compound, space group, system, functional, result
PtCu3, Pm-3m, "Er substituting for Pt, 1 in 8", BEEF-vdW, DOS near EF (about ±0.4 eV) 0.467 states/eV per atom; spin polarization P close to the Fermi level -24.42 %; total magnetic moment per cell 2.765 μB; largest on-site spin moment 2.582 μB
Al5Co4Si, P-1, "Co-site Ga (12-fold site), 1 in 12", DFT (PBEsol), DOS near EF (about ±0.4 eV) 0.579 states/eV per atom
Ga2TiMg, P4/mmm, "Mg-site Sn, 1 in 8", DFT (r2SCAN), DOS near EF (about ±0.4 eV) 0.424 states/eV per atom
Ti3SiN2, P63/mmc, "Si-site Sn, 1 in 8", DFT (r2SCAN), DOS near EF (about ±0.4 eV) 0.392 states/eV per atom